Computed values

Compound & Space group & Theory & Remark & Result \\
\hline
orthorhombic LaMgZn intermetallic & Pmma, No. 51 & r2SCAN & - & nearest neighbours (Mg–Zn) 2.83 Å; nearest neighbours (La–Zn) 3.18 Å \\
orthorhombic C₃H₆O₂ & Pnma, No. 62 & r2SCAN+rVV10 shifted to the HSE06 gap & - & onset of direct absorption at 1 per μm 6.14 eV; calculated onset above band gap 0.49 eV; onset of direct absorption at 10 per μm 6.42 eV; direct absorption at 589 nm 0.00 per μm; efficiency of an ideal solar cell 0.5 μm thick by direct absorption 0.0 % \\
Na3NiIn2O6 & C2/m & r2SCAN+U & - & mean Bader charge (Na) 0.86 e; mean Bader charge (Ni) 1.41 e; mean Bader charge (In) 1.87 e; mean Bader charge (O) -1.29 e \\
Tl4Sm3ErS8 & R-3m & HSE06 & 4f levels left out & calculated band gap with spin-orbit coupling 2.10 eV \\